Computed values

Cs4RhO4 in C2/m, (010) surface, 6.6 Å thick by r2SCAN+D3(BJ)-ATM -> ionisation energy 1.91 eV
Ca3Ga2O6 in I4/mmm, (101) surface, 7.4 Å thick by PBEsol -> ionisation energy 5.42 eV
UBi2O6 in P-3m1, (11-20) surface, 5.8 Å film by r2SCAN -> ionisation energy 5.51 eV
SrCrMn2F8 in Cmmm, (010) surface, 11.1 Å film by HISS (remark: not the ground state) -> ionisation energy 6.42 eV
ordered InP0.6Sb0.4 in C2, (100) surface, 9.7 Å thick by LDA -> ionisation energy 4.40 eV
In7GaSe8 in Cm, sheet, 1 layer by r2SCAN+D3(BJ) (remark: doubtful) -> ionisation energy 6.17 eV
NaAsS2 in C2/c, (100) surface, 13.2 Å film by r2SCAN+rVV10 -> ionisation energy 5.16 eV
ordered Mg0.5Cd0.5S0.75Se0.25 in Cm, (010) surface, 8.2 Å thick by PBEsol -> ionisation energy 6.17 eV
Ba2Zn2O2SeTe in P3m1, (11-20) surface, 6.3 Å thick by PBEsol -> ionisation energy 4.41 eV
HfS2 in R-3m, 2D sheet, 1 layer thick by HSEsol -> ionisation energy 7.00 eV
HgC4N2H4Br2 in C2/m, (100) surface, 17.9 Å film by PBEsol -> ionisation energy 5.82 eV
InBiS in C2/m, 2D sheet, 5-layer by r2SCAN+D3(BJ) -> ionisation energy 4.88 eV
CaPb2Br6, sheet by PBEsol -> ionisation energy 6.93 eV
Y2LuScO6 in P21/c, (010) surface, 8.2 Å thick by HISS -> ionisation energy 7.10 eV
chalcopyrite Ga0.5Al0.5As, (110) surface, 6.0 Å thick by r2SCAN -> ionisation energy 5.46 eV
Gd2S3-type Sc2O3, (100) surface, 11.2 Å thick by HISS -> ionisation energy 8.22 eV
AcScTeO6 in P312, (11-20) surface, 8.0 Å thick by EV93 -> ionisation energy 6.07 eV
Ca2RhF8 in C2/m, (001) surface, 8.5 Å thick by r2SCAN+D3(BJ) -> ionisation energy 6.43 eV
Zn4STe3 in I-42m, (100) surface, 11.8 Å film by r2SCAN -> ionisation energy 4.89 eV
ZrW2O8, N dopant on an O site (1-fold site) in a sheet, 1/24 substitution by r2SCAN -> ionisation energy 8.08 eV
Ba2YO3F in P4/nmm, (100) surface, 6.5 Å thick by HSE12s -> ionisation energy 4.56 eV
SrAu2SnS4 in I222, (010) surface, 15.2 Å thick by HSE06 -> ionisation energy 6.01 eV
ordered HfPtS1.5Se2.5, Te dopant on a S site (site 1 of 3) in a sheet, 1/9 substitution by LDA -> ionisation energy 5.81 eV
Ga4AlN2P3 in R3m, (11-20) surface, 5.4 Å thick by SCAN+rVV10 -> ionisation energy 5.50 eV